* tetragonal Nb<sub>8</sub>Hf intermetallic in I4/mmm: DFT-r2SCAN (remark: without LO-TO splitting) maximum zone-center phonon frequency (no LO-TO splitting) 218 1/cm
* SnFe3Ge2 in P6/mmm: LDA (VWN) DOS near E<sub>F</sub> (about ±0.2 eV) 1.158 states/eV per atom, spin polarization P close to the Fermi level -54.33 %, maximum spin magnetic moment on a single atom 1.322 Bohr magnetons
* tetragonal SrMgIn<sub>2</sub>Al intermetallic in I-4m2: HSE12 DOS near E<sub>F</sub> (about ±0.2 eV) 0.206 states/eV per atom
* Ca4SSe3 in Cmmm: PET-OMAD-S (machine-learned potential) mean atomic volume 24.5 Å³ per atom
* cubic zirconium phosphide Zr<sub>3</sub>P<sub>4</sub> in I-43d: mBEEF formation energy from the elements -1.14 eV per atom
* monoclinic Mg<sub>2</sub>CuAgAl<sub>2</sub> intermetallic in C2/m: r²SCAN+rVV10 theoretical band-gap energy 0.00 eV
* In2Ga2N3As in Pm: r²SCAN-L (remark: doubtful: it includes the strain energy of another functional's geometry) formation energy from the elements -0.10 eV per atom
* tetragonal Al<sub>4</sub>P<sub>3</sub>Sb in I-42m: HISS theoretical E<sub>g</sub> (direct) 2.151 eV